- orthorhombic CrPt2 (space group Fmmm): r2SCAN lattice constant a 3.882 Å, lattice constant b 3.890 Å, lattice constant c 11.55 Å
- YVGe (space group P4/nmm): r2SCAN lattice constant a 3.887 Å, lattice constant c 7.724 Å, density 6.048 g/cm³, mean distance to the nearest neighbour 2.703 Å, shortest distance between two atoms 2.599 Å